{"formula": "rhombohedral Sc4Ir3Ag", "sg": "R-3m, no. 166", "case": "neutral iridium-on-silver antisite (Ir_Ag), 32-atom cell, chemical potentials of the pure elements", "xc": "hybrid DFT (HSE06)", "remark": "doubtful: it includes the strain energy of another functional's geometry", "energy of formation [eV]": -1.79}
{"formula": "cubic Zr4Ru7Si6", "sg": "Im-3m, no. 229", "case": "neutral silicon-on-ruthenium antisite (Si_Ru) (12-fold site), 34-atom cell, chemical potentials of the pure elements", "xc": "PET-MAD-S 1.6 (machine-learned potential)", "energy of formation [eV]": -0.31}
{"formula": "Ta4NbV3C8", "sg": "Pmm2", "case": "neutral Ta vacancy (site 2 of 3), 32-atom cell, from the pure elements", "xc": "DFT (PBEsol)", "energy of formation [eV]": 4.96}
{"formula": "tetragonal Y3Ru2Ni", "sg": "P4/mmm, no. 123", "case": "neutral ruthenium vacancy (V_Ru), 24-atom cell, chemical potentials of the pure elements", "xc": "r2SCAN+rVV10", "energy of formation [eV]": 0.68}
{"formula": "tetragonal CaMg4Sn3", "sg": "P4/mmm, no. 123", "case": "neutral magnesium vacancy (V_Mg), 32-atom cell, chemical potentials of the pure elements", "xc": "BEEF-vdW", "remark": "doubtful: it includes the strain energy of another functional's geometry", "energy of formation [eV]": 0.34}
{"formula": "orthorhombic TiRuSi", "sg": "Pnma, no. 62", "case": "neutral lithium interstitial (Li_i), 24-atom cell, chemical potentials of the pure elements", "xc": "PET-OMat-S (machine-learned potential)", "energy of formation [eV]": 2.23}
{"formula": "monoclinic Ga2Al4P3Sb3", "sg": "Pm, no. 6", "case": "neutral native phosphorus interstitial (P_i), 48-atom cell, chemical potentials of the pure elements", "xc": "TM", "remark": "doubtful: it includes the strain energy of another functional's geometry", "energy of formation [eV]": 1.89}
{"formula": "monoclinic calcium wolframate", "sg": "P2/c, no. 13", "case": "neutral argon interstitial (Ar_i), 24-atom cell, chemical potentials of the pure elements", "xc": "r2SCAN+D3(BJ)", "energy of formation [eV]": 5.59}